First-principles data

When an O vacancy with 2 Al in place of 2 Hf beside it near the interface of amorphous HfO2 on amorphous InGaZnO4 (5.7 Å into the amorphous HfO2 from interface 1) is calculated with DFT-r2SCAN (remark: one site in one model; a lower structure may be missing; the defect moves or rebonds away from this site; not checked against measurements), the passivation reaction energy (negative if exothermic) exchanging atoms with fcc Al and hcp Hf (Fermi level at mid-gap of amorphous InGaZnO4) is 6.99 eV.